DD-RSH-CAM predicts that Bi on P's site in InAlP2 [P-4m2] (remark: not converged with the cell's size) has a zero-phonon line (ZPL) for electron capture at q = +1 of 2.06 eV, a reorganisation energy λ for electron capture by a centre of charge +1 of 0.26 eV, a mean phonon energy E$_{ph}$ for capture of an electron by the +1 charge state of 29 meV, a lower bound on the Huang–Rhys factor S for electron capture in charge state +1 of 9.0, a classical CC-diagram barrier to nonradiative electron trapping by a defect of charge +1 of 3.17 eV and a luminescence peak if a centre of charge +1 captures an electron radiatively of 1.81 eV.
RPBE//rev-vdW-DF2 gives the reaction Si2Cl6* → SiCl2SiCl3* + Cl* on Ni/Si-terminated NiSi(111) precovered with 1.9 (Cp) per nm² (1.54 nm² cell) (remark: the clean surface's cell may differ in width) a transition-state energy relative to that on the clean surface, both referenced to the gas phase of 0.24 eV.
DFT-r2SCAN gives cubic zinc-blende ZnO with Hf substituted on 2.08% of the cation sites and 2.08% of the cation sites left vacant for charge compensation (zero stress, one Zn$_{46}$HfO$_{48}$ special quasirandom structure (SQS)) (remark: not checked against measurements) a ΔE relative to wurtzite of 26.2 meV per formula unit.
r2SCAN molecular dynamics predicts that the recoil ejection of GaF from the surface of rearranged amorphous InGaZnO$_4$ with OH, then modified by adding 0.9 HF per nm² (GaF launched outward along the surface normal with 13.96 eV, all its atoms at one velocity, 4 Ga-O surface bonds, Ga 1.70 Å below the highest atom, 1.16 nm² cell at 0 K, single run, the outgoing fragment being the kicked atoms with any ligands still hanging on, minus any that broke away) (remark: a learned potential made the glass) has a fragment magnetic moment from atomic-sphere integration, t = 10.3 fs of 0.00 μ_B, a fragment magnetic moment from atomic-sphere integration, t = 19.3 fs of 0.00 μ_B, a fragment magnetic moment from atomic-sphere integration, t = 31.3 fs of 0.00 μ_B, a fragment magnetic moment from atomic-sphere integration, t = 43.3 fs of 0.00 μ_B, a fragment magnetic moment from atomic-sphere integration, t = 58.3 fs of 0.00 μ_B and a fragment magnetic moment from atomic-sphere integration, t = 76.3 fs of 0.00 μ_B.